Calculations on Mg2AsN3 in Cmc2_1 with r2SCAN yield an elastic constant (C44) of 97.7 GPa, an elastic constant (C55) of 86.7 GPa and an elastic constant (C66) of 71.1 GPa.
With r2SCAN, we obtain for CuMg(SeO4)2 in P2_1/c (at 600 K) a lattice thermal conductivity within one 100 nm grain (a) of 1.9 W/(m K), a lattice thermal conductivity within one 100 nm grain (b) of 2.0 W/(m K) and a lattice thermal conductivity within one 100 nm grain (c) of 2.2 W/(m K).
With r2SCAN+rVV10, we obtain for Cs3LaY2S6 in C2/m a vibrational free energy (50 K) of 28 meV/atom, a vibrational free energy (100 K) of 22 meV/atom, a vibrational free energy (200 K) of 0.0 meV/atom, a vibrational free energy (298 K) of -33 meV/atom, a vibrational free energy (600 K) of -179 meV/atom and a vibrational free energy (1000 K) of -431 meV/atom.
Calculations on FeRhF6 in R-3 (at 600 K) with r2SCAN+U yield a median free path (heat carriers) of 15 nm, a median speed (heat carriers) of 3.5 km/s and a median lifetime (heat carriers) of 4.0 ps.
Calculations on conduction-band electrons in Ag2HgGeTe2S2 in C2 with r2SCAN+SOC (remark: The undoped crystal's own electrons and holes change the coefficient by 10 μV/K or more up to 10¹⁸ per cm³ at 600 K and up to 10¹⁹ at 900 K, and the second set's often at heavier doping and lower temperature too. Those values hang on the gap, and on giving electrons and holes the same relaxation time. r2SCAN usually makes a gap too narrow. HSE06 gives these bands a gap of 0.75 eV) yield a Seebeck coefficient at 600 K (doping 1e+18 per cm³) of -255 μV/K, a Seebeck coefficient at 600 K (doping 1e+19 per cm³) of -148 μV/K and a Seebeck coefficient at 600 K (doping 1e+20 per cm³) of -99 μV/K.
Calculations on Ti4GeC3 MAX phase with r2SCAN yield a rms displacement along one axis at 298 K (Ti) of 0.052 Å, a rms displacement along one axis at 298 K (Ge) of 0.084 Å and a rms displacement along one axis at 298 K (C) of 0.059 Å.
With r2SCAN+rVV10, we obtain for GeAsP in P2_1 (at 300 K) a median speed (heat carriers along the best direction) of 2.1 km/s and a median lifetime (heat carriers along the best direction) of 57 ps.
With r2SCAN+SOC, we obtain for holes in Sn3GeTe4 in R3m (remark: The undoped crystal's own electrons and holes change the coefficient by 10 μV/K or more up to 10¹⁸ per cm³ at 300 K, up to 10¹⁹ at 600 K and up to 10¹⁹ at 900 K, and the second set's often at heavier doping and lower temperature too. Those values hang on the gap, and on giving electrons and holes the same relaxation time. r2SCAN usually makes a gap too narrow. HSE06 gives these bands a gap of 0.17 eV) a Seebeck coefficient at 600 K (doping 1e+18 per cm³) of 132 μV/K, a Seebeck coefficient at 600 K (doping 1e+19 per cm³) of 222 μV/K, a Seebeck coefficient at 600 K (doping 1e+20 per cm³) of 171 μV/K and a Seebeck coefficient at 600 K (doping 1e+21 per cm³) of 63 μV/K.